compound & symmetry & case & method & theoretical band gap [eV] \\
\hline
orthorhombic LaAg$_{2}$ZnIn & No. 63 & - & HSE06 hybrid DFT & 0.00 \\
rhombohedral ordered Ga$_{0.75}$Al$_{0.25}$P$_{0.5}$As$_{0.5}$ & No. 160 & +1% biaxial strain in the (11-20) plane & DD-r²SCANH & 2.00 \\
MnTiNbAu & P4mm & - & HSE06 hybrid DFT & 0.00 \\
hexagonal Sr$_{5}$Mg & No. 189 & on the lattice of Ca5Mg & DFT (PBEsol) & 0.00 \\